HSE06 hybrid DFT predicts that the point defect Zr(B) in c-boron nitride (remark: not converged with the cell's size; this method missed its lab check on levels) has an emission width at 300 K (hole capture at charge 0) of 0.59 eV.
transition-state theory on rev-vdW-DF2 on r²SCAN+rVV10 geometries predicts that one CO molecule in OSG network (SiCOH) of composition Si22C22O33H66 with as many CH3 groups as silicon atoms (remark: not checked against measurements; the glass is a bond-switching model; may be too low, as a cell with no path isn't counted; uncertain by an order of magnitude or more; a real film may be far more permeable; in some cells a lower path may be missing, or the top is approximate, as no saddle converged, or what the saddle joins is unconfirmed) has a log10 of the permeability in mol/(m s Pa) (dilute gas, 25 °C, median over 4 cells) of -19.5, a log10 of the permeability in mol/(m s Pa) (dilute gas, 200 °C, median over 4 cells) of -17.8 and a log10 of the permeability in mol/(m s Pa) (dilute gas, 400 °C, median over 4 cells) of -16.8.
HSE06 hybrid DFT predicts that the point defect Ge(Si) in orthorhombic disilicon dinitride oxide (Si2N2O) (space group Cmc2_1) (charge -1, spin 1/2, about C1 symmetry, nucleus: N with 2 Si at 1.70 Å and 1 Ge at 1.93 Å, 1.93 Å from the atom with the most spin) (remark: this charge is never the stable one) has an isotropic ¹⁴N hyperfine coupling a of 12.0 MHz, an axial ¹⁴N hyperfine coupling b (A∥ = a + 2b) of 0.96 MHz, a quadrupole coupling eQVzz/h of ¹⁴N of -2.46 MHz, a field-gradient asymmetry η of 0.27, a net spin on the atom (in its Voronoi cell) of 0.021 electrons and a net s spin on the atom (in its PAW sphere) of 0.004 electrons.
HSE06 hybrid DFT predicts that the point defect Cd(Mg) in magnesium oxide (MgO) (charge-state-specific ground-state geometry) (remark: not checked against measurements) has a transition level above valence band (+1/0) of 0.30 eV, a pressure coefficient of the transition level's height above the valence band (+1/0) of 3 meV/GPa and a pressure coefficient of the transition level's depth below the conduction band (+1/0) of 62 meV/GPa.
ωB97M-V//ωB97X-D3(BJ) gives the gas-phase dissociative ionization e⁻ + SeCl(NMe2) → Se(NMe2) + Cl⁺ + 2 e⁻ (remark: not checked against measurements) a thermochemical threshold energy at 0 K of 15.54 eV.
HSE06 (partly with r²SCAN force constants) + T-matrix and Boltzmann transport predicts that the point defect H(i) in 3C-silicon carbide (space group F-43m) (-1 charge state, excluding phonon scattering by free carriers) (remark: the same calculation in r2SCAN missed its lab check on dopants that give free carriers; the defect's scattering is probably a little low; may not be converged in the phonon mesh) has a lattice thermal conductivity at 300 K (1e17 defects/cm³) of 541 W/(m K), a lattice thermal conductivity at 300 K (1e18 defects/cm³) of 534 W/(m K), a lattice thermal conductivity at 300 K (1e19 defects/cm³) of 489 W/(m K), a lattice thermal conductivity at 300 K (1e20 defects/cm³) of 346 W/(m K) and a lattice thermal conductivity at 300 K (1e21 defects/cm³) of 183 W/(m K).
DFT (PBEsol) predicts that Hf0.5Zr0.5O2 with the monoclinic P21/c structure, Ca acceptors on 3.12% of the cation sublattice, O-site vacancies (1.56%) providing charge compensation (Zr16Hf15CaO63 SQS supercell, one configuration, matched to the polar phase's (111) plane at +3% biaxial strain, own lowest-energy orientation) (remark: not checked against measurements) has an energy relative to the polar Pca21 film of -49.3 meV per formula unit.
r²SCAN+rVV10 predicts that a freestanding (111)-oriented ZrO2 thin film 5 cation layers thick, cut from the ferroelectric orthorhombic Pca2_1 phase (polar along c, 1 × (2 N in place of 3 O) on each face of the 46 Å² cell) (remark: not checked against measurements; it may have no barrier to the lower form; only metastable) has a mean bond length of O bound to 4 cations (at the polarization's negative face) of 2.26 Å and a mean Bader charge of O bound to 4 cations (at the polarization's negative face) of -1.37 e.
rev-vdW-DF2//r²SCAN+rVV10 predicts that the etch reaction CaF2(s) + CH4(g) → CaF(CH3)(g) + HF(g) of solid CaF2 (space group Fm-3m) (remark: only r2SCAN+rVV10 has a lab check's verdict) has an overall reaction energy per atom removed of 6.82 eV.
HSE06+D3(BJ)//r²SCAN+rVV10 gives a 6-atom Au cluster on monolayer MoS2 (lowest form found, unreacted with the surface) (remark: the same calculation in r2SCAN+rVV10 missed its lab check; the flat form isn't level) a binding energy per atom against isolated adatoms (positive if bound) of 1.39 eV, a binding energy per atom against free atoms (positive if bound) of 2.34 eV and an energy to split into adsorbed clusters of 4 and 2 atoms of 1.75 eV.
PW6B95-D3(BJ)//ωB97X-D3(BJ) gives the reactant complex of the gas-phase insertion RhCl(PF3)2 + SiF2 → Rh(SiClF2)(PF3)2 (singlet) (remark: not checked against measurements) an enthalpy at 298 K relative to the separated reactants of -153.1 kJ/mol.
r²SCAN+rVV10 predicts that BuPO3H2 adsorbed on amorphous SiO2 with 4.1 Si-CH3 per nm² (0.69 intact molecules per nm²) (remark: not checked against measurements; one small patch, and a learned potential made the glass) has an adsorption energy (negative if bound) of -0.96 eV.
PBE0-D3(BJ)//ωB97X-D3(BJ) gives gaseous HfF3(OH) (name: trifluoro(hydroxo)hafnium) (remark: not checked against measurements) a vertical ionization energy of 12.72 eV, an adiabatic ionization energy of 11.89 eV, an adiabatic electron affinity of 0.06 eV and an anion vertical detachment energy of 1.88 eV.
rev-vdW-DF2 predicts that the (331) surface of cubic cobalt disilicide (CoSi2) (space group Fm-3m) (outer planes as cut: Co/Si/Si/Co at depths of 0.0/0.3/0.9/1.2 Å) (remark: not checked against measurements) has a surface energy (at mid-range chemical potentials) of 2.41 J/m2, a surface energy (Si-poor limit) of 2.37 J/m2 and a surface energy (Si-rich limit) of 2.46 J/m2.
transition-state theory on CCSD(T)//PBE0-D3(BJ) predicts that the gas-phase reaction SnMe3(NMe2) → SnHMe3 + MeN=CH2 (remark: not checked against measurements) has a log10 of the high-pressure rate constant in s⁻¹ (200 °C) of -15.6, a log10 of the high-pressure rate constant in s⁻¹ (300 °C) of -10.5 and a log10 of the high-pressure rate constant in s⁻¹ (400 °C) of -6.9.
RPBE gives the L12 Al3Sc(111) / 1 atomic plane of rock-salt TiN(001) / L12 Al3Sc(111) junction (in bottom-up order, commensurate supercell of 3:10:3 surface cells, at most 2.3% strain, no twist between close-packed rows, electrodes mutually aligned) (remark: the same calculation in r2SCAN missed its lab check; an idealized interface) a work of adhesion (between the TiN and the upper Al3Sc) of 1.24 J/m².